Computed values

Crystal	Symmetry	Case	Method	Result
hexagonal lithium disulfide	P6_3/mmc	+4.5% biaxial strain in the (0001) plane	HSE	strain normal to the (0001) plane -0.425 %
NbMn3Te4	P-43m	-	HSE	net magnetic moment 1.50 μB/atom